ωB97X-D3(BJ) run on gaseous Cu(nacnac)(CNMe)⁺, doublet, cation of: (N,N'-dimethyl-2,4-pentanediiminato)(methyl isocyanide)copper finished: Hirshfeld charge on the Cu atom = 0.37 e, Hirshfeld charge on the N,N'-dimethyl-2,4-pentanediiminato ligand = 0.45 e, Hirshfeld charge on the methyl isocyanide ligand = 0.18 e, Hirshfeld spin population on the Cu atom = 0.04, Hirshfeld spin population on the N,N'-dimethyl-2,4-pentanediiminato ligand = 0.96, Hirshfeld spin population on the methyl isocyanide ligand = 0.00
ωB97X-D3(BJ) run on gaseous Cu(nacnac)(PF3)⁻, doublet, anion of: (N,N'-dimethyl-2,4-pentanediiminato)(trifluorophosphine)copper finished: Hirshfeld charge on the Cu atom = 0.30 e, Hirshfeld charge on the N,N'-dimethyl-2,4-pentanediiminato ligand = -0.60 e, Hirshfeld charge on the trifluorophosphine ligand = -0.70 e, Hirshfeld spin population on the Cu atom = 0.09, Hirshfeld spin population on the N,N'-dimethyl-2,4-pentanediiminato ligand = 0.02, Hirshfeld spin population on the trifluorophosphine ligand = 0.90